formula; symmetry; system; method; remark; result
extra indium atom in a low-density model of amorphous SiO₂; -; charge +1, mean over cells' lowest sites; r2SCAN; "this method missed its lab check; the glass is a bond-switching model"; distance from In to its nearest atom 2.74 Å
Cu; Fm3̄m; In on Cu's site at the 1/2⟨110⟩ 60° dislocation, Burgers vector 1/2⟨110⟩, line along ⟨110⟩, glide plane (111), one defect per 7.6 Å of line; PBEsol; -; "distance from In to its nearest atom (in the bulk) 2.58 Å; Löwdin charge of In (in the bulk) -1.48 e"
one extra In atom in amorphous SiC:H containing 42% H; -; charge 0, mean over cells' lowest sites; r2SCAN; "this method missed its lab check; the glass is a bond-switching model"; distance from In to its nearest atom 2.28 Å
ZnO; P6₃mc; In on Zn's site at the threading mixed (a+c) dislocation, Burgers vector 1/3⟨11-23⟩, line along [0001], glide plane (1-100), lowest core structure found, one defect per 10.4 Å of line; r2SCAN; -; "distance from In to its nearest atom (at the core, charge +1) 2.09 Å; Löwdin charge of In (at the core, charge +1) 0.96 e; distance of its best site from the core's centre (charge +1) 1.0 Å; excess Voronoi volume of its best site in the clean core (charge +1) -8.4 %"